Computed values

formula & system & method & remark & out-of-plane distance from the center plane of the sheet [Å] \\
\hline
lone silver adatom on suspended monolayer graphene with a subnanometre one-ring pore (six C atoms removed) whose 6 edge atoms are each capped by one hydrogen atom & relaxed adsorption geometry & r2SCAN+rVV10 & this method missed its lab check & 2.21 \\